4H-carborundum (P6₃mc), nitrogen replacing carbon adjacent to a carbon vacancy defect, polytype: 4H, defect charge: 0, total spin: 1/2, sites: hexagonal C and quasi-cubic C, approx. defect point group: Cs by HSE06 -> total spin-up minus spin-down population of the C atoms 0.35 electrons, total spin-up minus spin-down population of the N atoms -0.01 electrons, total spin-up minus spin-down population of the Si atoms 0.65 electrons